Simulation summary

amorphous InGaZnO4, O atom (bonded to 2 Ga and 2 Zn; to 1 Ga and 3 Zn without the defect; 2.36 Å from the defect) at interstitial H (charge -1; as H on metal; nearest metals Ga at 1.7 Å, Zn at 1.7 Å, Zn at 2.8 Å, Ga at 3.1 Å and Zn at 3.2 Å)
functional: r²SCAN
remark: such values missed their lab check; a learned potential made the glass; usually not the lowest form at this charge
¹⁷O C_Q: -1.99 MHz
asymmetry parameter η of the electric field gradient tensor: 0.32